Calculations on TaVTi4Ga2 [I4/mmm] (-1% biaxial strain in the (001) plane) with DFT-PBEsol (remark: without LO-TO splitting) yield a highest Γ-point phonon frequency of 279 1/cm.

Calculations on Mo6Ta4TiZr [C2/m, no. 12] (under 7.5 GPa) with DFT-PBEsol yield a lowest zone-center optical phonon frequency (negative if imaginary) of 113.3 1/cm.

With r2SCAN+D3(BJ)-ATM, we obtain for Hf2N3Y [P-3m1, no. 164] a volume per atom of 12.3 Å³/atom.

Calculations on HfTe3 [P2_1/m, no. 11] with r2SCAN+D3(BJ)-ATM yield a calculated VBM–CBM gap of 0.00 eV.

Calculations on YInGa [P3m1] (on the lattice of LaInGa) with hybrid DFT (HSE06) yield an electronic density of states near the Fermi level (within about 0.2 eV) of 0.362 states/eV per atom and a Fermi velocity averaged over the Fermi surface of 6.851 10⁵ m/s.

Calculations on La3Y3In3Mg2Al [Imm2] with DFT-PBEsol yield an electronic density of states near the Fermi level (within about 0.4 eV) of 0.700 states/eV per atom, a Voigt–Reuss–Hill shear modulus of 29.09 GPa, an aggregate Young's modulus Y (VRH) of 73.93 GPa, a νH of 0.271, a longitudinal sound velocity vl (polycrystalline) of 4.057 km s⁻¹ and a vt (polycrystal) of 2.274 km s⁻¹.

With hybrid DFT (HSE06), we obtain for Al2AsGa2N3 [Cm, no. 8] a calculated VBM–CBM gap of 0.00 eV.

Calculations on C2H3AgClN [P2_1/m, no. 11] with DD-r2SCANH yield a calculated lowest direct bandgap of 5.918 eV.

Calculations on Mg2CdZnO4 [P4mm] (-1.5% biaxial strain in the (001) plane) with DFT-PBEsol yield a volume per atom of 10.6 Å³/atom.

With hybrid DFT (HSE06), we obtain for NaRa2O6Br [Fm-3m] (-1.5% biaxial strain in the (001) plane) a calculated VBM–CBM gap of 2.85 eV.

With DFT-PBEsol, we obtain for Ga2MgSc3 [P4/mmm, no. 123] an E_f of -0.45 eV per atom.

Calculations on AsFe2 [P4/nmm, no. 129] with DFT (r2SCAN) yield a magnetization M of 1.83 μB per atom.

Calculations on tetragonal O2Zr (+3% axial strain in the [100] direction) with TM yield an E_strained − E_unstrained of 6.801 meV/atom and a uniaxial stress σ (positive in tension) of 6.464 GPa.

Calculations on At2HSc [P6_3/mmc, no. 194] (in the unit cell of YHAt2) with HSE06+D3 yield a calculated VBM–CBM gap of 2.55 eV.

Calculations on BaGe2RhSi [Fmm2, no. 42] with MACE-MPA-0 (machine-learned potential) yield a maximum phonon frequency at Γ (simulation cell) of 260.2 1/cm and an E_mix (ref. BaRhGe3 and BaRhSi3, both I4mm) of 21.54 meV/atom.

Calculations on ordered W0.2Mo0.8 [R-3m, no. 166] with DFT-PBEsol (remark: without LO-TO splitting) yield a highest Γ-point phonon frequency of 247 1/cm.

With DFT (r2SCAN), we obtain for half-Heusler BiErPt ((001) in-plane biaxial strain of +1%) (remark: doubtful: the differences between the cells may be largely numerical noise or rounding) an electronic density of states near the Fermi level (within about 0.2 eV) of 2.249 states/eV per atom, a Fermi velocity averaged over the Fermi surface of 0.385 10⁵ m/s and a DOS spin polarization near EF of -96.04 %.

With RS-DDH, we obtain for SeSr [P6_3/mmc, no. 194] a calculated VBM–CBM gap of 3.64 eV. As measured, SeSr (NaCl structure, Fm-3m) has a band gap of 3.81 eV (2 K, indirect, X-Gamma).

Calculations on Pt3Sc4 [R-3m, no. 166] with r2SCAN+SOC yield an electronic density of states near the Fermi level (within about 0.2 eV) of 0.485 states/eV per atom.

With DFT-PBEsol, we obtain for Al2Ru [Fddd, no. 70] an incompressibility of 180 GPa.

Calculations on Mg5Zn2O7 [I4/mmm] with DFT-PBEsol yield a calculated lowest direct bandgap of 3.397 eV.

With hybrid DFT (HSE06), we obtain for CdCl2Mn [C2/m, no. 12] (remark: doubtful: it relaxed to a cell whose proportions differ from the given one's by over 8%) a maximum spin magnetic moment on a single atom of 4.610 μ_B.

With rVV10, we obtain for Bi2S2Sb2SeTe3 [Cm, no. 8] a Voigt–Reuss–Hill shear modulus of 19.35 GPa, an aggregate Young's modulus Y (VRH) of 49.00 GPa, a maximum phonon frequency at Γ (simulation cell) of 205.9 1/cm, an E_mix (ref. BiSbSTe2 and BiSbSSe2, both Cm) of 14.40 meV/atom and a νH of 0.266.

With DFT (r2SCAN), we obtain for BaO6SrZr2 [I-42m, no. 121] a volume per atom of 14.4 Å³/atom.